First-principles data

We ran DFT-LDA on monoclinic ordered Ga₀.₅Al₀.₅Sb in Cm, monoclinic (+2.4% biaxial strain in the (001) plane, other dimensions held) and found that its average nearest-neighbour interatomic distance is 2.666 angstrom, its minimum first-shell distance around Sb is 2.650 angstrom and its longest Sb bond length in the first coordination shell is 2.710 angstrom.
We ran GGA-PBEsol on trigonal ordered W₀.₅Mo₀.₅N in P3m1, trigonal and found that its near-Fermi-level density of states (DOS, window half-width ≈ 0.4 eV) is 0.383 states/eV per atom.